Q: What does DFT-PBEsol give for a neutral Sn antisite on the Au site (Sn_{Au}) (4-fold site) in SnAlAu2Ba (P4/nmm) (30-atom cell) (remark: doubtful: a label or description may not fit the structure that was computed)?
A: The density of states within about 0.4 eV of the Fermi energy is 0.454 states/eV per atom.

Task: estimate the DFT-HSE06 result for CrRb3H6(110) surface (Fm-3m) (9.3 Å film).
Answer: conduction band minimum below the vacuum level 1.67 eV

Q: What does GW (G0W0@r²SCAN) give for Pb4SeTe3 (Pm)?
A: The calculated widest gap in the density of states around EF is 0.588 eV and the calculated highest occupied to lowest unoccupied eigenvalue gap is 0.588 eV.

Q: What does DFT-PBEsol give for Sn2CdHgS4 (P2/m) (remark: doubtful: the cell and its end members may not have kept one structure)?
A: The energy of mixing ΔE_mix (reference states: SnHgS2 and SnCdS2, both in space group P-3m1) is 124.6 meV/atom.

Q: What does DFT-PBEsol give for a neutral In monovacancy (V_{In}) in a sheet of InSiTe3 (30-atom cell) (remark: doubtful)?
A: The WF is 5.38 eV.

Q: What does SevenNet-0 (machine-learned potential) give for Fe substituting for Ga (site 3 of 4) in Ga4Al3P2As5 (R3m) (1 in 12)?
A: The substitutional energy is 1.47 eV.

Q: What does DFT-HSE06 give for ordered Mg0.5Cd0.5Te (Cm)?
A: The calculated widest gap in the density of states around EF is 2.322 eV and the calculated highest occupied to lowest unoccupied eigenvalue gap is 2.322 eV.

Q: What does N12-SX give for AgYSSe(001) surface (P2_1) (13.0 Å film)?
A: The conduction band minimum below the vacuum level is 3.89 eV.

Task: estimate the PET-OMAD-S (machine-learned potential) result for Ga substituting for Zn (4-fold site) in LaZn3In (C2/m) (1 in 18).
Answer: substitutional energy -0.46 eV

Task: estimate the DFT-PBEsol result for a neutral Mo vacancy (site 3 of 4) in MoO3 (P1) (32-atom cell) (remark: doubtful).
Answer: net μ_spin per cell 4 μ_B and maximum local spin moment 1.214 μ_B

Q: What does DFT (LDA) give for barium zinc oxide(110) surface (Pna2_1) (9.6 Å film) (remark: doubtful: it includes the strain energy of another functional's geometry)?
A: The surface energy is 0.77 J/m^2.

Q: What does DFT-HSE06 give for a neutral Ga antisite on the Te site (Ga_{Te}) (site 1 of 6) in GaIn6Te6Se (Cm) (42-atom cell, from the pure elements) (remark: doubtful: it includes the strain energy of another functional's geometry)?
A: The E_form is 0.14 eV.

Task: estimate the DFT-PBEsol result for Hg4BeTe5(010) surface (Cm) (4.5 Å film).
Answer: calculated direct band gap 1.505 eV

Task: estimate the DFT-r2SCAN result for a neutral S monovacancy (V_{S}) (site 7 of 8) in MoNb2SnS8 (P3m1) (36-atom cell, from the pure elements) (remark: doubtful: it includes the strain energy of another functional's geometry).
Answer: E_form 3.00 eV

Q: What does HISS give for AgAuZr2 (P4mm)?
A: The density of states within about 0.4 eV of the Fermi energy is 0.414 states/eV per atom.

Task: estimate the DFT (LDA) result for Ni3Co3FeMn (C2/m).
Answer: net magnetic moment μ 1.24 μB/atom

Q: What does DFT-PBEsol give for a neutral Fe monovacancy (V_{Fe}) (next to 6 Fe, 3 Nb and 3 Y) in Fe8Nb3Y (P3m1) (36-atom cell, from the pure elements)?
A: The E_form is 1.25 eV.

Q: What does DFT-r2SCAN give for Fe3Mn(0001) surface (P6_3/mmc) (3.9 Å film)?
A: The nearest-neighbor distance averaged over all atoms is 2.465 Å, the slab thickness d between the centres of the outermost atoms is 2.880 Å and the shortest nearest-neighbor distance is 2.383 Å.

Q: What does r²SCAN+rVV10 give for the (100) surface of V7Mo2 (C2/m) (9.0 Å film)?
A: The surface energy is 3.35 J/m^2.

Q: What does AM05 give for MAX-phase GaTi2N?
A: The density of states within about 0.4 eV of the Fermi energy is 0.426 states/eV per atom.

Task: estimate the DFT-PBEsol result for CoTa2Si2 (C2/m).
Answer: frequency of the lowest Γ-point optical mode (negative values denote imaginary frequencies) 105.0 cm-1

Task: estimate the N12 result for Sr substituting for Ba in BaCaZn (P4/mmm) (12.5% Sr).
Answer: density of states within about 0.4 eV of the Fermi energy 0.941 states/eV per atom

Task: estimate the PET-MAD-S 1.6 (machine-learned potential) result for a Ga dopant on a Ge site (Ga_{Ge}) (site 1 of 3) in Ni3PdSr2Ge4 (C222) (1 in 12).
Answer: substitutional energy 0.12 eV

Task: estimate the DFT-PBEsol result for CoZr4(010) surface (Ibam) (18.9 Å film).
Answer: density of states within about 0.2 eV of the Fermi energy 1.405 states/eV per atom